Computed values

Crystal & Space group & Theory & Computed excess of a free layer's least direct gap over its band gap [eV] & Depth of a free layer's highest filled level below the vacuum's [eV] & Step in the vacuum level across a free layer [eV] & Computed excess of a free layer's band gap over the crystal's [eV] & Net moment of a free layer [μB per nm²] \\
\hline
WO2Br2 & Cc & optB86b-vdW & 0.09 & 6.91 & 0.00 & -0.05 & 0 \\
PbFCl-type CaBrF & P4/nmm & r2SCAN+rVV10 & 0.06 & 7.89 & 0.00 & 0.24 & 0 \\
TlNbOBr4 & C2 & vdW-DF3-opt2 & 0.36 & 6.82 & 0.00 & 0.17 & 0 \\
niobium dioxide bromide (NbO$_2$Br) & Ama2, no. 40 & r2SCAN+rVV10 & 0.20 & 7.45 & 0.00 & 0.05 & 0 \\
LaMgSnI & P$\bar{3}$m1, no. 164 & r2SCAN+rVV10 & 0.31 & 4.61 & 0.00 & 0.06 & 0 \\
rubidium oxide (Rb$_2$O) & R$\bar{3}$m, no. 166 & r2SCAN+rVV10 & 0.35 & 1.45 & 0.00 & -0.93 & 0 \\
BiN & P4/nmm & r2SCAN+rVV10 & 0.49 & 3.70 & 0.00 & 0.08 & 0 \\
aluminum arsenite (AlAsO$_3$) & R$\bar{3}$, no. 148 & r2SCAN+rVV10 & 0.44 & 6.15 & 0.00 & 1.00 & 0 \\
3R-molybdenum ditelluride & R3m, no. 160 & r2SCAN+rVV10 & 0.00 & 5.08 & 0.00 & 0.26 & 0 \\